Calculated properties

HSE06 hybrid DFT gives the Sb_Si–V_Si complex in diamond cubic Si (remark: shallow levels aren't counted) a highest stable charge of 1 e and a lowest stable charge of -2 e.
r2SCAN meta-GGA gives the triclinic CaMgP₂O₇ (001) surface [P1̄] (terminated by 2 O over O, from the bulk band edges) an ionization potential of 7.78 eV.